At the r2SCAN level, dissolved Sb in zirconium boride [No. 191] (chemical potentials bounded by the elemental phases or spontaneous vacancy formation, competing compounds not considered) (remark: not checked against measurements; may not be converged with the cell's size; this route is in doubt) shows an activation energy for interstitial diffusion at equilibrium under Zr-rich conditions, referenced to the most stable site of 10.09 eV and an activation energy for interstitial diffusion at equilibrium under B-rich conditions, referenced to the most stable site of 11.43 eV.
According to RPBE on r²SCAN geometries, dissolved Hf in Ta4N5 [I4/m] (rich limits set by the pure elements or spontaneous vacancies, ignoring other compounds) (remark: not checked against measurements) has an activation energy for interstitial diffusion at equilibrium under Ta-rich conditions, referenced to the most stable site of 6.06 eV and an activation energy for interstitial diffusion at equilibrium under N-rich conditions, referenced to the most stable site of 7.83 eV.